Ra2BiPaO6 (C2/m, No. 12) was studied in r²SCAN, where its formation energy from the elements equals -2.91 eV atom⁻¹.
Within r²SCAN, LaCo4Zn (P-6m2, No. 187) is found to have a formation energy from the elements of 0.01 eV atom⁻¹.
Within r²SCAN, PdPtAu2 (R-3m) is found to have a formation energy from the elements of -0.02 eV atom⁻¹.
Within HSEsol, Rb2Pt3Se4 (P6/mmm, No. 191) is found to have a formation energy from the elements of -0.81 eV atom⁻¹.